DFT results

MoCl₄* + SiCl₃* → MoCl₃* + SiCl₄* on Mo/Si-terminated t-MoSi₂(110); rev-vdW-DF2 (remark: this method puts whole depositions too far uphill); ΔE_rxn (species adsorbed separately) 0.85 eV
otherwise H-terminated Ge(001)-(2×1), reaction Sb(CH3)3(g) → Sb(CH3)2* + CH3* (dissociative adsorption) at the two atoms of one dimer (bare Ge and bare Ge), 2.56 nm² cell; RPBE//r2SCAN+rVV10 (remark: not checked against measurements; one fragment hasn't reached its own site; other bonds change too); reaction energy relative to the separated reactants -0.65 eV
Al(CH₃)₃I* → Al(CH₃)₃* + I* on θ-CuAl₂(101) (Al/Cu-terminated); optB88-vdW//rev-vdW-DF2 (remark: this method puts whole depositions too far uphill); ΔE_rxn (species adsorbed separately) -0.33 eV
HfSiO₄ (amorphous), reaction Hf-O + CH3OH → Hf-OCH3 + H-O of one molecule with one Hf-O bond, at one 1.87 Å bond picked for a low product, with the attacked Hf bonded to 6 O, and the leaving O to 2 Hf at an angle of 149° to the bond; PBE0-D3(BJ) on r2SCAN+rVV10 geometries (remark: the same calculation in r2SCAN+rVV10 missed its lab check on reaction energies; a learned potential made the glass; other bonds change too; the search is unsure in glasses with a metal; the attacked bond doesn't fully break); energy of reaction from the separated gas molecule and glass, negative when energetically favored -1.35 eV
reaction Hf(CH3O)(MeCp)2N* + H* → Hf(MeCp)2N* + CH3OH* on Hf/N-terminated HfN(100); RPBE//rev-vdW-DF2 (remark: this method puts whole depositions too far uphill; an adsorbate's ring lies on the surface, and has nearly left its metal); ΔE_rxn (species adsorbed separately) 1.99 eV
reaction O₂* → 2 O* on Rh(111) precovered with 1.3 hfac per nm², 1.57 nm² cell, hfac: hexafluoroacetylacetonate; RPBE//rev-vdW-DF2 (remark: not checked against measurements); ΔE_rxn (species adsorbed separately) -2.43 eV
reaction Al(EtCp)I* → Al(EtCp)* + I* on Al-terminated NiAl(100); rev-vdW-DF2 (remark: this method puts whole depositions too far uphill; an adsorbate's ring lies on the surface, and has nearly left its metal); ΔE_rxn (species adsorbed separately) -0.33 eV
α-cristobalite SiO2(101) with 4.9 single silanols per nm², reaction O-Al(iBu)2* + H → O-Al(iBu)* + isobutane (ligand's removal by a hydrogen atom; following O-H* + Al(iBu)3 → O-Al(iBu)2* + isobutane; the grafted Al is bonded to one O and one OH of the surface), 1.63 nm² cell; r2SCAN+rVV10 (remark: not checked against measurements); reaction energy from separated reactants to separated products -0.88 eV; energy of reaction with all products still adsorbed, relative to the isolated reactants -1.18 eV; energy of desorption of the volatile reaction product 0.30 eV
HCOOH* → CHOH* + O* on EtCp-precovered Ir(111) (1.9 EtCp/nm²), 1.61 nm² cell; optB88-vdW//rev-vdW-DF2 (remark: not checked against measurements); ΔE_rxn (species adsorbed separately) 0.24 eV
Si(100)-(2×1) surface with every surface dimer terminated by one H per atom, etch step I(g) → I (on its neighbour Si), with the surface's Si-Si (the named bond) parted, and Si-H formed (the first reaction of I• near the Si-Si dimer bond of (*Si)2(*SiH)SiI), 1.18 nm² cell; HSE06-D3(BJ)//r2SCAN+rVV10 with a ωB97M-V cluster correction (remark: not checked against measurements; without the halogen atom's spin-orbit coupling); reaction energy from the separated reactants to the product -0.56 eV
bond-breaking step that turns adsorbed RuHCl(CO)₃ into adsorbed RuCl(CO)₃ plus hydrogen adatom on Al/Ru-terminated RuAl(110); optB88-vdW//rev-vdW-DF2 (remark: this method puts whole depositions too far uphill); ΔE_rxn (species adsorbed separately) -0.53 eV
reaction SiH₃CH₃* → SiH₂CH₃* + H* on Ru/Si-terminated CsCl-type RuSi(110) with 3.1 PF₃ per nm² preadsorbed, 0.97 nm² cell; rev-vdW-DF2 (remark: not checked against measurements; it may split as it lands); ΔE_rxn (species adsorbed separately) -0.15 eV
the reaction AlCpCl* → AlCl* + (Cp)* on Al-terminated Ni2Al3(10-11); rev-vdW-DF2 (remark: this method puts whole depositions too far uphill); ΔE_rxn (species adsorbed separately) -0.65 eV
Co(CH₃N(CH₂)CH₂CH₂N(CH₃)CH₃)Cl₂* → CoCl₂* + CH₃N(CH₂)CH₂CH₂N(CH₃)CH₃* on CoSi₂(110) (mixed Co/Si termination); r2SCAN+rVV10//rev-vdW-DF2 (remark: this method puts whole depositions too far uphill); ΔE_rxn (species adsorbed separately) 0.08 eV
dissociation of adsorbed SiH₄ into SiH₃* and H* on Ni-terminated δ-Ni₂Si(100) (lattice parameters b < a < c) bearing 13.4 Si atoms per nm², 1.05 nm² cell; optB88-vdW//rev-vdW-DF2 (remark: not checked against measurements; the surface itself rearranges); ΔE_rxn (species adsorbed separately) -1.16 eV
the reaction CH3OH* + O* → CH3O* + OH* on Ru(10-15) precovered with 8.9 O per nm², 1.35 nm² cell; optB88-vdW//rev-vdW-DF2 (remark: not checked against measurements; the layer rearranges into a higher form than its reference, and a lower one may exist; the search may have missed a lower arrangement of the layer); ΔE_rxn (species adsorbed separately) -0.31 eV